First-principles data

We ran r²SCAN+rVV10 on tetragonal FePt(001)/cubic KMgF₃(100) (remark: this method failed a lab check: work of separation) and found that its work per unit area to separate the interface into two free surfaces is 1.05 J m⁻².
When ZrRh₃/AlN(101̄0) is calculated with r²SCAN with HSE06 band edges (remark: this method failed its lab check), the n-SBH is 2.98 eV and the p-SBH is 2.63 eV.